With r2SCAN, we obtain for Zr3B3N in R-3m (spin-orbit: if heavy) an electrical resistivity of a square nanowire 8 nm wide at room temperature (r2SCAN, with any SOC correction) of 47.5 micro-ohm cm. Calculations on the (001) surface of LiTlS in P4/nmm with PBEsol yield a valence band maximum below the vacuum level of 4.19 eV. With HSE06, we obtain for BaSr2O2(O2) in I4/mmm a calculated electronic band gap of 3.47 eV. With r2SCAN+U, we obtain for CuAuO2 in P21/c a mean atomic volume of 13.1 Å^3/atom. With HSE06, on the structure from r2SCAN+rVV10, we obtain for GaSb a HSE06 electronic dielectric constant of 13.71. Measurements on it find an electronic permittivity of 14.2 (cubic). With r2SCAN+rVV10, we obtain for Rb$_{2}$KAg$_{3}$P$_{2}$ in R$\bar{3}$m a B$_{0}$ of 28 GPa. With r2SCAN, we obtain for Sr3FeWMoO9 in P4mm a calculated density of 6.53 g/cm³, an energy above the convex hull of competing phases of 75 meV/atom, a cohesive energy of the solid of 5.90 eV per atom and a DOS at E$_{F}$ of 0.07 per eV per atom. With BSE on r2SCAN, we obtain for TeO2 in P212121 an O K-edge XLD of 2.04 Mb and a BSE core-exciton binding energy of the first O K-edge peak of -0.1 eV. With r2SCAN, we obtain for the (10-14) surface of Ra3PbO in R-3 a surface energy per unit area of 0.15 J m⁻². With HSE06, we obtain for NiGeS in Pbca a calculated direct band gap of 0.49 eV. Calculations on IrPt$_{3}$Cu$_{2}$Au$_{2}$As in Amm2 with r2SCAN+rVV10 yield a B$_{0}$ of 208 GPa. With r2SCAN, we obtain for Ba$_{4}$P$_{2}$O in Cmce a mean atomic volume of 31.9 Å^3/atom.